DFT results

At the MACE-MPA-0 (machine-learned potential) level, a (110) slab of CdHg₂Se₂Te [#36] (d_slab = 6.6 Å) shows a specific surface energy of 0.13 J/m^2.
According to PBEsol, a (110) slab of Ir₂PtNiAl₄ [#99] (d_slab = 4.2 Å) has a specific surface energy of 2.05 J/m^2.
According to PBEsol, a (100) slab of Ta₃WMo [#12] (d_slab = 13.1 Å) has a specific surface energy of 3.31 J/m^2.
According to SevenNet-0 (machine-learned potential), a (101) slab of Pd₃Cu₂ [#123] (d_slab = 10.8 Å) has a specific surface energy of 1.52 J/m^2.
At the PBEsol level, a (100) slab of Hf₂TiIrO₈ [#35] (d_slab = 10.0 Å) (remark: doubtful) shows a specific surface energy of 1.31 J/m^2.
According to TM, a (100) slab of AuAsTe [#12] (d_slab = 22.9 Å) (remark: doubtful: it includes the strain energy of another functional's geometry) has a specific surface energy of 0.54 J/m^2.
At the PET-OMat-S (machine-learned potential) level, a (110) slab of NiAu₄Zn₃ [#123] (d_slab = 11.1 Å) shows a specific surface energy of 0.80 J/m^2.
According to MACE-MPA-0 (machine-learned potential), a (001) slab of ZrNbSn [#139] (d_slab = 15.4 Å) has a specific surface energy of 1.08 J/m^2.